RPBE//rev-vdW-DF2 gives the reaction HI* → H* + I* on Ir(111) precovered with 1.9 hfac per nm² (1.61 nm² cell, hfac: hexafluoroacetylacetonate) (remark: not checked against measurements) a reaction energy for separately adsorbed reactants and products of -1.36 eV. rev-vdW-DF2 gives EtCp* + O* → cyclo[C(CHCH<sub>3</sub>)CHCHCHCH]* + OH* on Rh(100) (remark: not checked against measurements) a reaction energy for separately adsorbed reactants and products of -0.47 eV. optB88-vdW//rev-vdW-DF2 gives cleavage of SiH<sub>3</sub>CH<sub>3</sub>* into SiH<sub>2</sub>CH<sub>3</sub>* and H* on NiSi(111) with Ni/Si termination and 1.9 preadsorbed Cp per nm² (1.54 nm² cell) (remark: not checked against measurements; an adsorbed state may be short-lived) a reaction energy for separately adsorbed reactants and products of -1.22 eV.